Simulation summary

Task: estimate the vdW-DF2 result for AuCuV (Ama2) (remark: doubtful: it includes the strain energy of another functional's geometry).
Answer: ΔH_mix relative to VAu₂ (Cmcm) and VCu₂ (Cmcm) 33.38 meV/atom